According to PET-OMat-S (machine-learned potential), a substitutional manganese atom in alpha-Co in P6$_3$/mmc, no. 194 (1 in 36) has a substitution energy E$_{sub}$ of 0.3 eV.

According to r2SCAN, the (010) surface of FeNiB2 in Pmc21 (11.8 Å film) (remark: doubtful: it includes the strain energy of another functional's geometry) has a surface formation energy of 2.9 J m-2.

At the PBE+D3(BJ) level, a two-dimensional crystal of TaPtAs$_2$Br$_2$ in Pm, no. 6 (2 layers) (remark: doubtful) shows an E$_{vac}$ − E$_F$ of 4.9 eV.

At the PBE level, NaCl-type YbS(001) (11.3 Å film) shows a surface formation energy of 0.5 J m-2.

At the r2SCAN+D3(BJ)-ATM level, neutral antisite tellurium on the indium sublattice in chalcopyrite LiInTe$_2$ in I$\bar{4}$2d, no. 122 (32-atom cell, from the pure elements) (remark: doubtful: it includes the strain energy of another functional's geometry) shows a formation energy E$_f$ of 3.0 eV.

At the LDA level, the (010) surface plane of TiPdSi$_2$ (titanium palladium silicide) in P2$_1$/m, no. 11 (5.3 Å film) shows an electronic DOS in a window of about ±0.2 eV centered on the Fermi energy of 0.749 states/eV per atom.

According to PW91, the (010) surface plane of PtNiGe$_2$ (platinum nickel germanide) in Pmn2$_1$, no. 31 (16.7 Å film) has an E$_{vac}$ − E$_F$ of 4.7 eV.

According to r2SCANh, Zn$_6$Se$_2$STe$_3$ in P31m, no. 157 (remark: doubtful: it includes the strain energy of another functional's geometry) has a ΔE$_{mix}$ vs. P3m1 Zn$_2$SeTe and P3m1 Zn$_2$STe of -1.374 meV/atom.

According to PBEsol, ordered W$_{0.5}$Mo$_{0.5}$(001) in Imma, no. 74 (17.8 Å film) has an electronic DOS in a window of about ±0.2 eV centered on the Fermi energy of 0.632 states/eV per atom.

According to LDA, a neutral native nitrogen interstitial in α-Ge$_3$N$_4$ (28-atom cell, Ge-rich) (remark: doubtful: it includes the strain energy of another functional's geometry) has a formation energy E$_f$ of 4.0 eV.

According to r2SCAN, intermetallic CoNiCu$_2$(110) in Pmmm, no. 47 (4.1 Å film) has an E$_{vac}$ − E$_F$ of 4.9 eV.

According to PBEsol, Ti$_2$GeO$_6$ in C2, no. 5 (remark: doubtful) has a CBM effective mass of 1.83 m0.

At the PBEsol level, WMoN (tungsten molybdenum nitride) in Imma, no. 74 shows a unit-cell parameter a of 4.173 Å, a b-axis length of 4.218 Å, a c lattice constant of 8.149 Å, a D$_{calc}$ of 13.60 g/cm3, an avg. NN distance r$_{NN}$ of 2.102 Å and a minimum interatomic distance of 2.096 Å.

At the HSEsol level, W$_2$MoSi$_6$ (tungsten molybdenum silicide) in C222, no. 21 shows a calculated VBM–CBM gap of 0.4 eV.

At the LDA level, the (10$\bar{1}$0) surface plane of Ta$_2$NbN$_3$ (tantalum niobium nitride) in P$\bar{6}$2c, no. 190 (13.6 Å film) shows an electronic DOS in a window of about ±0.2 eV centered on the Fermi energy of 0.391 states/eV per atom.

At the r2SCAN level, silicon on the aluminum site (site 3 of 5) in ordered AlP$_{0.4}$As$_{0.6}$ in R3m, no. 160 (1 in 15) shows a substitution energy E$_{sub}$ of 2.2 eV.

According to PBEsol, high quartz (SiO$_2$) has a calculated VBM–CBM gap of 5.7 eV. When SiO2 (amorphous, fused silica) is measured, the band gap is 9.0 eV (298 K).

At the PBE level, a (110) film of MnNi2 (about 8 Å thick, with Li for the outermost Ni) shows an electronic DOS in a window of about ±0.2 eV centered on the Fermi energy of 0.706 states/eV per atom, a degree of spin polarisation around E$_F$ of -38.54 % and a largest single-site spin moment (m$_{max}$) of 3.621 μB.

At the LDA level, MnCr$_2$S$_4$ (manganese chromium sulfide) in I4$_1$/amd, no. 141 shows a unit-cell parameter a of 6.848 Å and a c lattice constant of 9.685 Å.

According to PBE, ordered In$_{0.5}$Ga$_{0.5}$Sb in Cm, no. 8 has an electronic DOS in a window of about ±0.4 eV centered on the Fermi energy of 0.382 states/eV per atom.

At the r2SCAN level, a (001) film of Hf2Au (about 12 Å thick, with Zr for the outermost Hf) shows an electronic DOS in a window of about ±0.2 eV centered on the Fermi energy of 1.084 states/eV per atom.

According to PBEsol, intermetallic Ag$_9$GaSn$_2$ in P$\bar{3}$m1, no. 164 has a formation energy per atom of 0.0 eV atom⁻¹.

At the PBEsol level, ordered Sn$_{0.5}$Ge$_{0.25}$Si$_{0.25}$(010) in Cm, no. 8 (8.2 Å film) shows a surface formation energy of 0.7 J m-2.

At the PBE+D3(BJ) level, a sheet of ZrSeTe in P3m1 (2 layers) shows a cleaving energy of 0.5 J m-2.